r2SCAN+rVV10 gives P₃Pb (R-3m, No. 166) a bulk modulus of 42 GPa.